r2SCAN gives La2Si3O9 in P63/m, No. 176 (at 300 K) a κph of 3.1 W m⁻¹ K⁻¹, an isotope-pure lattice thermal conductivity (LTC) of 3.1 W m⁻¹ K⁻¹, a lattice thermal conductivity κL for 100 nm grains of 2.4 W m⁻¹ K⁻¹, a lattice contribution to the thermal diffusivity of 1.6 mm²/s, a heat capacity at constant volume (Cv) of 1.94 MJ/(m³ K) and a mode-heat-capacity-weighted average anharmonic linewidth as a percentage of frequency of 2.0.
r2SCAN gives GdMoN3 in C2/c, No. 15 (at 300 K) a lattice thermal conductivity along the a axis of 4.3 W m⁻¹ K⁻¹, a κ_lat (b axis) of 3.3 W m⁻¹ K⁻¹ and a LTC along the c-axis of 6.4 W m⁻¹ K⁻¹.
r2SCAN+U gives marokite-type Mn3O4 (at 300 K) a κph of 4.3 W m⁻¹ K⁻¹, an isotope-pure lattice thermal conductivity (LTC) of 4.3 W m⁻¹ K⁻¹, a lattice thermal conductivity κL for 100 nm grains of 3.4 W m⁻¹ K⁻¹, a lattice contribution to the thermal diffusivity of 1.3 mm²/s, a heat capacity at constant volume (Cv) of 3.21 MJ/(m³ K) and a mode-heat-capacity-weighted average anharmonic linewidth as a percentage of frequency of 2.6. Experiment gives Mn3O4 (I41/amd) a thermal conductivity of 7.23 W/(m K) (ceramic, 310.9 K, bulk density 4.21 g/cm3).
r2SCAN+U gives MgZnCoF6 in P-31c, No. 163 (at 300 K) a lattice thermal conductivity along the a axis of 6.8 W m⁻¹ K⁻¹, a κ_lat (b axis) of 6.8 W m⁻¹ K⁻¹ and a LTC along the c-axis of 6.5 W m⁻¹ K⁻¹.
r2SCAN predicts that Mg3CdO4 in Pmn21, No. 31 (at 300 K) has a lattice thermal conductivity along the a axis of 20 W m⁻¹ K⁻¹, a κ_lat (b axis) of 19 W m⁻¹ K⁻¹ and a LTC along the c-axis of 25 W m⁻¹ K⁻¹.
r2SCAN+rVV10 predicts that CsNdS2 in P63/mmc (at 600 K) has a κph of 1.6 W m⁻¹ K⁻¹, an isotope-pure lattice thermal conductivity (LTC) of 1.6 W m⁻¹ K⁻¹, a lattice thermal conductivity κL for 100 nm grains of 1.3 W m⁻¹ K⁻¹, a lattice contribution to the thermal diffusivity of 1.2 mm²/s, a heat capacity at constant volume (Cv) of 1.33 MJ/(m³ K) and a mode-heat-capacity-weighted average anharmonic linewidth as a percentage of frequency of 4.0.
r2SCAN+U gives Sr2MnWO6 in P21/c, No. 14 (at 300 K) a lattice thermal conductivity along the a axis of 2.8 W m⁻¹ K⁻¹, a κ_lat (b axis) of 2.6 W m⁻¹ K⁻¹ and a LTC along the c-axis of 3.1 W m⁻¹ K⁻¹.
r2SCAN predicts that ZnTi(BO3)2 in P21/c (at 300 K) has a lattice thermal conductivity along the a axis of 3.3 W m⁻¹ K⁻¹, a κ_lat (b axis) of 3.3 W m⁻¹ K⁻¹ and a LTC along the c-axis of 3.7 W m⁻¹ K⁻¹.
r2SCAN gives half-Heusler NbRuSb in F-43m, No. 216 (at 300 K) a κph of 23 W m⁻¹ K⁻¹, an isotope-pure lattice thermal conductivity (LTC) of 24 W m⁻¹ K⁻¹, a lattice thermal conductivity κL for 100 nm grains of 13 W m⁻¹ K⁻¹, a lattice contribution to the thermal diffusivity of 12 mm²/s, a heat capacity at constant volume (Cv) of 1.99 MJ/(m³ K) and a mode-heat-capacity-weighted average anharmonic linewidth as a percentage of frequency of 0.34.
r2SCAN gives Cr4Se3S3 in R3, No. 146 (at 600 K) a lattice thermal conductivity along the a axis of 4.9 W m⁻¹ K⁻¹, a κ_lat (b axis) of 4.9 W m⁻¹ K⁻¹ and a LTC along the c-axis of 3.3 W m⁻¹ K⁻¹.
r2SCAN gives Zn2SnGeP4 in I-4, No. 82 (at 600 K) a κph of 14 W m⁻¹ K⁻¹, an isotope-pure lattice thermal conductivity (LTC) of 15 W m⁻¹ K⁻¹, a lattice thermal conductivity κL for 100 nm grains of 6.0 W m⁻¹ K⁻¹, a lattice contribution to the thermal diffusivity of 7.6 mm²/s, a heat capacity at constant volume (Cv) of 1.89 MJ/(m³ K) and a mode-heat-capacity-weighted average anharmonic linewidth as a percentage of frequency of 1.5.
r2SCAN predicts that orthorhombic Fe3B in Pnma, No. 62 (at 600 K) (remark: metallic, and in good metals electrons carry most of the heat; by PBEsol, their part is 7.5 W/(m K) at 300 K; the lattice part leaves out scattering by electrons, so may be too high) has a lattice thermal conductivity along the a axis of 6.5 W m⁻¹ K⁻¹, a κ_lat (b axis) of 5.8 W m⁻¹ K⁻¹ and a LTC along the c-axis of 4.4 W m⁻¹ K⁻¹.
r2SCAN gives KZn4SbO7 in P63mc, No. 186 (at 600 K) a κph of 2.4 W m⁻¹ K⁻¹, an isotope-pure lattice thermal conductivity (LTC) of 2.4 W m⁻¹ K⁻¹, a lattice thermal conductivity κL for 100 nm grains of 2.0 W m⁻¹ K⁻¹, a lattice contribution to the thermal diffusivity of 0.76 mm²/s, a heat capacity at constant volume (Cv) of 3.11 MJ/(m³ K) and a mode-heat-capacity-weighted average anharmonic linewidth as a percentage of frequency of 5.7.
r2SCAN gives AlB2-type MgB2 in P6/mmm (at 600 K) (remark: metallic, and in good metals electrons carry most of the heat; by r2SCAN, their part is 110 W/(m K) at 300 K; the lattice part leaves out scattering by electrons, so may be too high) a lattice thermal conductivity along the a axis of 34 W m⁻¹ K⁻¹, a κ_lat (b axis) of 34 W m⁻¹ K⁻¹ and a LTC along the c-axis of 12 W m⁻¹ K⁻¹.
r2SCAN gives Zn2AlCr3S8 in R-3m (at 600 K) a lattice thermal conductivity along the a axis of 8.8 W m⁻¹ K⁻¹, a κ_lat (b axis) of 8.8 W m⁻¹ K⁻¹ and a LTC along the c-axis of 7.9 W m⁻¹ K⁻¹.
r2SCAN gives YScS3 in Pnma (at 300 K) a κph of 2.3 W m⁻¹ K⁻¹, an isotope-pure lattice thermal conductivity (LTC) of 2.3 W m⁻¹ K⁻¹, a lattice thermal conductivity κL for 100 nm grains of 1.9 W m⁻¹ K⁻¹, a lattice contribution to the thermal diffusivity of 1.3 mm²/s, a heat capacity at constant volume (Cv) of 1.83 MJ/(m³ K) and a mode-heat-capacity-weighted average anharmonic linewidth as a percentage of frequency of 2.5.
r2SCAN+rVV10 gives Ca2SnS4 in Cmmm, No. 65 (at 300 K) a lattice thermal conductivity along the a axis of 5.3 W m⁻¹ K⁻¹, a κ_lat (b axis) of 4.9 W m⁻¹ K⁻¹ and a LTC along the c-axis of 9.2 W m⁻¹ K⁻¹.
r2SCAN+rVV10 predicts that NbBr4 in C2/m, No. 12 (at 600 K) has a κph of 0.89 W m⁻¹ K⁻¹, an isotope-pure lattice thermal conductivity (LTC) of 0.89 W m⁻¹ K⁻¹, a lattice thermal conductivity κL for 100 nm grains of 0.80 W m⁻¹ K⁻¹, a lattice contribution to the thermal diffusivity of 0.62 mm²/s, a heat capacity at constant volume (Cv) of 1.43 MJ/(m³ K) and a mode-heat-capacity-weighted average anharmonic linewidth as a percentage of frequency of 5.2.
r2SCAN+rVV10 predicts that orthorhombic HgO (at 300 K) has a κph of 4.6 W m⁻¹ K⁻¹, an isotope-pure lattice thermal conductivity (LTC) of 4.6 W m⁻¹ K⁻¹, a lattice thermal conductivity κL for 100 nm grains of 4.0 W m⁻¹ K⁻¹, a lattice contribution to the thermal diffusivity of 2.1 mm²/s, a heat capacity at constant volume (Cv) of 2.22 MJ/(m³ K) and a mode-heat-capacity-weighted average anharmonic linewidth as a percentage of frequency of 3.9.
r2SCAN+U gives LaTi(PO4)2 in C2, No. 5 (at 600 K) a lattice thermal conductivity along the a axis of 1.6 W m⁻¹ K⁻¹, a κ_lat (b axis) of 2.0 W m⁻¹ K⁻¹ and a LTC along the c-axis of 1.6 W m⁻¹ K⁻¹.
r2SCAN+U gives SrMn4O8 in C2/m (at 600 K) a κph of 5.4 W m⁻¹ K⁻¹, an isotope-pure lattice thermal conductivity (LTC) of 5.4 W m⁻¹ K⁻¹, a lattice thermal conductivity κL for 100 nm grains of 4.6 W m⁻¹ K⁻¹, a lattice contribution to the thermal diffusivity of 2.0 mm²/s, a heat capacity at constant volume (Cv) of 2.73 MJ/(m³ K) and a mode-heat-capacity-weighted average anharmonic linewidth as a percentage of frequency of 2.7.
r2SCAN+rVV10 gives Ca3BiTe in Cmce, No. 64 (at 600 K) a lattice thermal conductivity along the a axis of 0.50 W m⁻¹ K⁻¹, a κ_lat (b axis) of 0.76 W m⁻¹ K⁻¹ and a LTC along the c-axis of 0.71 W m⁻¹ K⁻¹.
r2SCAN gives LiInMo2O8 in C2/c, No. 15 (at 300 K) a lattice thermal conductivity along the a axis of 3.5 W m⁻¹ K⁻¹, a κ_lat (b axis) of 3.0 W m⁻¹ K⁻¹ and a LTC along the c-axis of 4.5 W m⁻¹ K⁻¹.
r2SCAN predicts that Rb2Si4O9 in P63/m (at 600 K) has a κph of 3.1 W m⁻¹ K⁻¹, an isotope-pure lattice thermal conductivity (LTC) of 3.2 W m⁻¹ K⁻¹, a lattice thermal conductivity κL for 100 nm grains of 2.8 W m⁻¹ K⁻¹, a lattice contribution to the thermal diffusivity of 1.1 mm²/s, a heat capacity at constant volume (Cv) of 2.86 MJ/(m³ K) and a mode-heat-capacity-weighted average anharmonic linewidth as a percentage of frequency of 2.9.
r2SCAN gives epsilon-Ag2V4O11 in C2/m, No. 12 (at 300 K) a κph of 1.8 W m⁻¹ K⁻¹, an isotope-pure lattice thermal conductivity (LTC) of 1.8 W m⁻¹ K⁻¹, a lattice thermal conductivity κL for 100 nm grains of 1.7 W m⁻¹ K⁻¹, a lattice contribution to the thermal diffusivity of 0.71 mm²/s, a heat capacity at constant volume (Cv) of 2.61 MJ/(m³ K) and a mode-heat-capacity-weighted average anharmonic linewidth as a percentage of frequency of 6.3.
r2SCAN+U gives MnV2TeO7 in P-1, No. 2 (at 600 K) a lattice thermal conductivity along the a axis of 3.2 W m⁻¹ K⁻¹, a κ_lat (b axis) of 2.8 W m⁻¹ K⁻¹ and a LTC along the c-axis of 2.2 W m⁻¹ K⁻¹.
r2SCAN predicts that Sr2CuO2Br in R-3m (at 600 K) has a lattice thermal conductivity along the a axis of 2.4 W m⁻¹ K⁻¹, a κ_lat (b axis) of 2.4 W m⁻¹ K⁻¹ and a LTC along the c-axis of 2.2 W m⁻¹ K⁻¹.
r2SCAN+rVV10 gives WMoTe3Se in P-6m2, No. 187 (at 600 K) a κph of 10 W m⁻¹ K⁻¹, an isotope-pure lattice thermal conductivity (LTC) of 10 W m⁻¹ K⁻¹, a lattice thermal conductivity κL for 100 nm grains of 6.2 W m⁻¹ K⁻¹, a lattice contribution to the thermal diffusivity of 6.1 mm²/s, a heat capacity at constant volume (Cv) of 1.68 MJ/(m³ K) and a mode-heat-capacity-weighted average anharmonic linewidth as a percentage of frequency of 0.75.
r2SCAN predicts that Gd3GaO6 in Cmc21, No. 36 (at 600 K) has a lattice thermal conductivity along the a axis of 2.6 W m⁻¹ K⁻¹, a κ_lat (b axis) of 2.2 W m⁻¹ K⁻¹ and a LTC along the c-axis of 3.2 W m⁻¹ K⁻¹.
r2SCAN predicts that CeCdAsO in P4/nmm, No. 129 (at 300 K) has a κph of 2.4 W m⁻¹ K⁻¹, an isotope-pure lattice thermal conductivity (LTC) of 2.4 W m⁻¹ K⁻¹, a lattice thermal conductivity κL for 100 nm grains of 1.8 W m⁻¹ K⁻¹, a lattice contribution to the thermal diffusivity of 1.2 mm²/s, a heat capacity at constant volume (Cv) of 1.90 MJ/(m³ K) and a mode-heat-capacity-weighted average anharmonic linewidth as a percentage of frequency of 4.7.
r2SCAN predicts that Gd2Si2O7 in P21/c, No. 14 (at 600 K) has a κph of 1.8 W m⁻¹ K⁻¹, an isotope-pure lattice thermal conductivity (LTC) of 1.8 W m⁻¹ K⁻¹, a lattice thermal conductivity κL for 100 nm grains of 1.6 W m⁻¹ K⁻¹, a lattice contribution to the thermal diffusivity of 0.58 mm²/s, a heat capacity at constant volume (Cv) of 3.09 MJ/(m³ K) and a mode-heat-capacity-weighted average anharmonic linewidth as a percentage of frequency of 3.7.
r2SCAN gives Zr5Te4 in I4/m, No. 87 (at 600 K) (remark: metallic, and in good metals electrons carry most of the heat; by r2SCAN, their part is 8.9 W/(m K) at 300 K; the lattice part leaves out scattering by electrons, so may be too high) a κph of 2.5 W m⁻¹ K⁻¹, an isotope-pure lattice thermal conductivity (LTC) of 2.5 W m⁻¹ K⁻¹, a lattice thermal conductivity κL for 100 nm grains of 1.9 W m⁻¹ K⁻¹, a lattice contribution to the thermal diffusivity of 1.5 mm²/s, a heat capacity at constant volume (Cv) of 1.61 MJ/(m³ K) and a mode-heat-capacity-weighted average anharmonic linewidth as a percentage of frequency of 1.5.